monoclinic YGaO3 [C2/c, no. 15], neutral oxygen vacancy defect (site 1 of 3), 40 atoms/cell by r2SCAN meta-GGA → calculated width of the largest electronic gap close to EF 3.005 eV, calculated E_LUMO − E_HOMO 3.005 eV
TaSn2S3Te2Se [Cm] by HSE06+D3(BJ) → calculated energy gap 0.00 eV
rhombohedral ordered In0.75Ga0.25As [R3m, no. 160], neutral interstitial fluorine, 48 atoms per supercell, pure elements as reference by DFT-LDA (remark: doubtful: it includes the strain energy of another functional's geometry) → formation energy -2.59 eV
HfZrCTe [P63mc], neutral Te vacancy, 32-atom cell by HSE06 hybrid DFT → density of states within about 0.4 eV of the Fermi energy 0.258 states/eV per atom
tetragonal Pt8Sn(001) slab [I4/mmm, no. 139], t_film = 7.9 Å by PET-MAD-S 1.6 (machine-learned potential) → surface energy per unit area 1.84 J/m2
tetragonal Sc3RuPt2 [P4/mmm, no. 123], neutral ruthenium on the platinum site, 24 atoms per supercell, pure elements as reference by MS-B86bl (remark: doubtful: it includes the strain energy of another functional's geometry) → formation energy 1.24 eV
tetragonal TaMnPt2 [P4/mmm, no. 123], hafnium substitutional on tantalum, 1 in every 8 substituted by TM (remark: doubtful: the average over energy may be far from the value at the Fermi level itself, and can even change the other way) → density of states within about 0.4 eV of the Fermi energy 0.432 states/eV per atom, degree of spin polarisation around EF -58.03 %
tetragonal CaMgZn2Al(100) slab [I-4m2, no. 119], t_film = 6.3 Å by DFT (PBEsol) → surface energy per unit area 1.01 J/m2